RPBE//rev-vdW-DF2 run on the reaction Ru(C2H5)Cp(CO)2* → Ru(C2H4)Cp(CO)2* + H* on Ru(0001) precovered with 7.5 NH per nm², 1.59 nm² cell (remark: the layer has a lower arrangement that the search missed; the reactant is unbound in this method, so this means little) finished: activation barrier from the adsorbed reactant = 1.49 eV
rev-vdW-DF2 run on ring opening of adsorbed cyclo[C(O)CHCHCHCHCH] to CHCHCHCHCHCO* on Rh(100) (remark: this method missed its lab check) finished: activation barrier from the adsorbed reactant = 1.03 eV